We ran PBEsol on RuAu (P4/nmm) (remark: without LO-TO splitting) and found that its top zone-centre optical mode is 263 cm^-1.
When Ti₂HfC (P6₃/mmc) is calculated with HSE06, the formation energy is -0.53 eV/atom.